DFT results

Compound	Method	Energy of the S = 0 state relative to the S = 1 state [eV]
3C-SiC:OV⁰ (back atom: C) at ε = (−1, −1, 0)%	r2SCAN with broken-symmetry determinants	0.12